Computed values

## HfSSe in P2/m, -3% biaxial strain in the (100) plane (hexagonal {0001})
PBE+D3(BJ) results
a-axis length: 6.019 angstrom
b: 3.548 angstrom
length of lattice vector c: 6.130 angstrom

## SnTe4Ti in Imma
DFT-PBE results
a-axis length: 7.684 angstrom
b: 8.410 angstrom
length of lattice vector c: 11.86 angstrom
calculated density: 5.867 g/cm³
average distance from each atom to its closest neighbor: 2.825 angstrom
minimum nearest-neighbour distance: 2.787 angstrom